Simulation summary

| compound | symmetry | system | method | total magnetic moment change ΔM upon vacancy formation [μ_B] |
|---|---|---|---|---|
| InZnAsTe | Pmn21 | neutral Te vacancy | r2SCAN+rVV10 | 0.00 |
| CdPd2Mn | I4/mmm | neutral Mn vacancy | DFT-r2SCAN | 4.79 |
| Al2ZnGeN4 | Pc | neutral N vacancy | DFT-r2SCAN | 1 |
| Ca2FeSbO6 | P21/c | neutral O vacancy | r2SCAN+U | 0.00 |